detailed balance with unit sticking on optB88-vdW//rev-vdW-DF2 predicts that CH2CO adsorbed on Rh(111) (remark: the same calculation in rev-vdW-DF2 missed its lab check on binding energies) has a log10 of the rate constant for desorption in s⁻¹ at 200 °C of 0.2, a log10 of the rate constant for desorption in s⁻¹ at 300 °C of 3.3 and a log10 of the rate constant for desorption in s⁻¹ at 400 °C of 5.4.

scalar-relativistic LDA predicts that an isolated pair of neutral Sc and Co atoms (lowest electronic state found, relative to the separate atoms) (remark: not checked against measurements) has an interaction energy at a separation of 0.5 Å of 1038.5 eV, an interaction energy at a separation of 0.6 Å of 529.1 eV, an interaction energy at a separation of 0.7 Å of 278.9 eV, an interaction energy at a separation of 0.8 Å of 153.9 eV, an interaction energy at a separation of 0.9 Å of 87.42 eV and an interaction energy at a separation of 1 Å of 49.03 eV.

DFT-r2SCAN gives a Ga atom (bonded to 4 O; 2.95 Å from the defect) at an O vacancy holding two H (charge +2; as one H on metal and a hydroxyl; the missing O was bonded to 1 In and 2 Ga; nearest metals Ga at 1.6 Å, In at 2.1 Å, Ga at 2.7 Å, Ga at 3.0 Å and In at 3.2 Å) in In-Ga-O in the amorphous phase (In:Ga at. ratio 1:1) (remark: not checked against measurements; a learned potential made the glass; without the cell's charged background, about 0.2 eV higher per unit of positive charge; with the core hole its sign may differ) a Ga 1s BE shift (initial state only) vs. mean Ga BE of the defect-free film of -0.07 eV and a Ga 1s binding energy shift without final-state effects, relative to the same atom in the absence of the defect of 0.03 eV.

r²SCAN-D4/SMD//B3LYP-D4 predicts that the cleavage of the Ge–O bond by HF in water for the GeF3-OSiH3 cluster model of oxidized SiGe (associative pathway, 3 additional explicit waters, etchant concentration 1 mol/L) (remark: this method missed its lab check; the change with temperature is unreliable) has a log10 of the per-bond transition state theory rate in s⁻¹ at 80 °C in 1 M etchant of 6.6.

r²SCAN+rVV10 predicts that a T-phase (P42/nmc) HfO2 (001) film with 6 layers of metal ions and vacuum on both sides (each surface loses 1 O per 25 Å² cell and gains 2 F per O lost, hkl referred to a 3.6 × 3.6 × 5.2 Å cell) (remark: not checked against measurements; the film left that phase as it relaxed, and what it became depends on the search) has an average surface M–F_2c bond length of 2.12 Å, an average Bader charge of 2-fold coordinated surface F of -0.75 e, an average surface M–O_2c bond length of 1.95 Å, an average Bader charge of 2-fold coordinated surface O of -1.17 e, an average surface M–O_3c bond length of 2.12 Å and an average Bader charge of 3-fold coordinated surface O of -1.34 e.

LAK on r²SCAN geometries gives a Zn atom (bonded to 5 O; 3.23 Å from the defect) at interstitial H (charge -1; as a hydroxyl; nearest metals Ga at 2.4 Å, Ga at 2.7 Å, In at 2.7 Å, Ga at 2.8 Å and Ga at 3.1 Å) in a-InGaZnO (In:Ga:Zn = 2:1:1) (remark: such values missed their lab check; a learned potential made the glass; the structure isn't a minimum in HSE06; it may ionize in a larger cell; metals trap two of the electrons, and in HSE06 such forms are almost never as stable as charge +1) a ⁶⁷Zn C_Q of 17.6 MHz.

LAK on r²SCAN geometries predicts that a Ga atom (neighbours O at 1.90, 1.93, 1.94, 1.98 and 2.01 Å; nearest metal Ga at 2.81 Å; 5.56 Å from the defect) at interstitial H (charge 0; as a hydroxyl; nearest metals Ga at 2.4 Å, Ga at 2.6 Å, Ga at 2.6 Å, Ga at 3.2 Å and Ga at 3.2 Å) in amorphous Ga2O3 (remark: a learned potential made the glass; this form is never the stable one in HSE06) has a s contribution to the local spin moment in the PAW sphere of 0.004 electrons, a p contribution to the atom's net spin in its projector augmented-wave (PAW) sphere of 0.002 electrons and a d-orbital spin population in the atom's PAW sphere of 0.001 electrons.

r²SCAN+rVV10 predicts that an O atom (bonded to 2 Si of the surface) of reacted H2O2 (split into H2O (with no bond to the surface) and O (on Si)) on dimerized Si(100) (2×1) with a monolayer of Cl, one on each dimer atom (surface coverage 0.85 nm⁻²) (remark: other products may be lower) has an O–Si bond length to the surface of 1.63 Å and a height h above the top non-H atom of the adsorbate-free slab of -1.4 Å.

DFT-r2SCAN predicts that a Zn atom (bonded to 3 O; to 4 O without the defect; 1.90 Å from the defect) at an O vacancy (charge 0; the missing O was bonded to 2 In and 2 Zn; nearest metals In at 1.5 Å, Zn at 1.9 Å, In at 2.6 Å, Zn at 3.0 Å and Zn at 3.0 Å) in amorphous In-Zn oxide (In:Zn = 1:2) (remark: not checked against measurements; a learned potential made the glass; with the core hole its sign may differ) has a Zn 1s BE shift (initial state only) vs. mean Zn BE of the defect-free film of 0.80 eV and a Zn 1s binding energy shift without final-state effects, relative to the same atom in the absence of the defect of 0.51 eV.

HSE06 on r²SCAN geometries predicts that interstitial Sb in amorphous Si2N2O (in charge state +1, E_F = (E_VBM + E_CBM)/2, averaged over the most favourable site per cell) (remark: not checked against measurements; a learned potential made the glass; the guest binds to a flaw of the glass in some cells) has an incorporation energy relative to an isolated Sb atom of 0.25 eV.

r²SCAN with semicore states gives an O atom (bonded to 2 In and 1 Zn at 1.92 to 2.06 Å) in amorphous In-Ga-Zn oxide (In:Ga:Zn = 2:1:3) (defect-free, quenched sample 1) (remark: such values missed their lab check; a learned potential made the glass) a C_Q(¹⁷O) of 5.13 MHz.

HSE06 (relaxed in HSE06) gives substitutional Cl on the O site in amorphous In-Zn-O (In:Zn = 1:3) (E_F = E_C, referenced to ½Cl2 and ½O2, O site with neighbors In (2.08 Å), In (2.11 Å), Zn (2.15 Å) and In (2.35 Å) in the pristine host) (remark: a learned potential made the glass; not checked against measurements; one site in one model) a defect formation energy, q = +1 of 1.47 eV.

B2GP-PLYP-D3(BJ)//ωB97X-D3(BJ) predicts that the gas-phase dissociative electron attachment e⁻ + tBuOH → CH3C(CH2)(CH3)OH + H⁻ (parent molecule: tert-butanol) (remark: not checked against measurements) has a 0 K thermochemical threshold energy of 3.75 eV.

LAK ΔSCF on r²SCAN geometries predicts that a W atom (bonded to 1 O at 2.09 Å and 10 W at 2.73 to 3.23 Å; bonded to the added O; 3.1 Å into the electrode from the electrode's outer plane that the polarization points towards) at interstitial O (3.0 Å into the electrode from the electrode's outer plane that the polarization points towards) in a stack of o-phase Hf0.5Zr0.5O2 with W(001) top and bottom electrodes and 6.0 added O per nm² (remark: atoms' shifts narrowly missed their lab check; one small model of the interface; the stack has a lower, rebuilt form) has a W 4f binding energy shift with respect to the same atom without the defect of 0.34 eV.

RPBE//rev-vdW-DF2 gives Cp ligand loss from Al(N(CH3)2)(Cp)* to give Al(N(CH3)2)* and adsorbed Cp on Al/Rh-terminated RhAl(110) (remark: this method puts whole depositions too far uphill) a surface reaction energy ΔE, each adsorbate in its own cell of -0.26 eV.

detailed balance with unit sticking on rev-vdW-DF2 gives N2 adsorbed on Mo/N-terminated β-Mo2N(001) (remark: this method missed its lab check on binding energies) a log10 of the rate constant for desorption in s⁻¹ at 200 °C of 1.8, a log10 of the rate constant for desorption in s⁻¹ at 300 °C of 4.4 and a log10 of the rate constant for desorption in s⁻¹ at 400 °C of 6.2.